AgAl [R-3m], started as CuPt type / DFT (r2SCAN) / density of states within about 0.2 eV of the Fermi level 0.309 states/eV per atom / energy relative to the Cmmm structure -58.09 meV/atom
WTaSe2Te2 [P-6m2], (0001) biaxial strain, ε = +1.5% / PBE+D3(BJ) / density of states within about 0.2 eV of the Fermi level 0.794 states/eV per atom / energy relative to the unstrained cell 2.169 meV/atom / mean in-plane stress, positive in tension 1.127 GPa